Computed values

Compound	Symmetry	Case	Method	Result
Mo<sub>2</sub>STe<sub>3</sub>	Pmc2<sub>1</sub>	ultrathin sheet, 2 layers	HSE06@PBE	theoretical minimum direct energy gap 1.257 eV
BiSbTe3	R3m	sheet, 2 layers	PBEsol+D3(BJ)	theoretical energy gap 0.41 eV
chalcopyrite zinc germanium arsenide	I-42d	neutral As on the Ge site, 32-atom cell, from the pure elements	DFT (PBEsol)	ΔE<sub>f</sub> 0.99 eV
Cd2SeS	P-4m2	-	WC	orientationally averaged effective hole mass (harmonic average) 0.199 m₀